DFT (LDA) predicts that Sc₃BiSe₄Cl₄ (Cm) (remark: doubtful: it includes the strain energy of another functional's geometry) has a ΔH_mix relative to BiSeCl (P63mc) and ScSeCl (P63mc) of 8.089 meV/atom.